{"compound": "NiSnO2Cl2", "system": "2D slab, -0.75% uniaxial strain along a shortest lattice vector", "method": "DFT (PBE)", "calculated band gap Eg [eV]": 0.00}
{"compound": "antifluorite rubidium selenide", "method": "PBE0@PBE", "calculated band gap Eg [eV]": 3.32}
{"compound": "γ-Ge3N4", "space_group": "Fd-3m", "method": "PBE0@PBE", "calculated band gap Eg [eV]": 3.82}
{"compound": "hexagonal Fe2SnSi", "space_group": "P-6m2, No. 187", "method": "DFT (PBEsol)", "calculated band gap Eg [eV]": 0.00}
{"compound": "monoclinic CoCuAl5", "space_group": "Cm, No. 8", "system": "+1% biaxial strain in the (010) plane, other dimensions held", "method": "DFT (PBEsol)", "calculated band gap Eg [eV]": 0.00}
{"compound": "zinc-blende AlP", "space_group": "F-43m", "experiment": "band gap 2.45 eV (300 K)", "method": "DFT (PBEsol)", "calculated band gap Eg [eV]": 1.45}
{"compound": "tetragonal SrCa2F6", "space_group": "I4/mmm, No. 139", "system": "+3% uniaxial strain along [100]", "method": "DFT (PBEsol)", "calculated band gap Eg [eV]": 6.88}
{"compound": "tetragonal HZO", "space_group": "P-4m2, No. 115", "method": "GW (G0W0 from PBE)", "calculated band gap Eg [eV]": 5.93}
{"compound": "hexagonal TaNbN2", "space_group": "P-6m2, No. 187", "system": "+2.4% biaxial strain in the (10-10) plane", "method": "PBEsol+SOC", "calculated band gap Eg [eV]": 0.00}
{"compound": "orthorhombic HfZr2TiO8", "space_group": "C222, No. 21", "system": "-3% uniaxial strain along [100], other dimensions held", "method": "r2SCAN meta-GGA", "calculated band gap Eg [eV]": 3.59}
{"compound": "monoclinic In2GaAlP4", "space_group": "Cm, No. 8", "system": "-3% biaxial strain in the (001) plane", "experiment": "unstrained Al0.25Ga0.25In0.5P (alloy, F-43m): band gap 2.25 eV (disordered alloy, at direct-indirect crossover composition)", "method": "HSEsol", "calculated band gap Eg [eV]": 1.84}
{"compound": "tetragonal TiSi4C5", "space_group": "I-4m2, No. 119", "method": "r2SCAN meta-GGA", "calculated band gap Eg [eV]": 1.29}
{"compound": "BiSbS3", "system": "2D slab", "method": "DFT (PBE)", "calculated band gap Eg [eV]": 0.85}
{"compound": "trigonal TaW2CN2", "space_group": "P3m1, No. 156", "method": "LAK", "calculated band gap Eg [eV]": 0.00}
{"compound": "MgCdPI", "space_group": "P3m1", "system": "+1% biaxial strain in the (0001) plane", "method": "HSE06 hybrid DFT", "calculated band gap Eg [eV]": 1.16}
{"compound": "trigonal ZrSi7C4Ge4", "space_group": "P3m1, No. 156", "method": "DFT-LDA", "calculated band gap Eg [eV]": 0.00}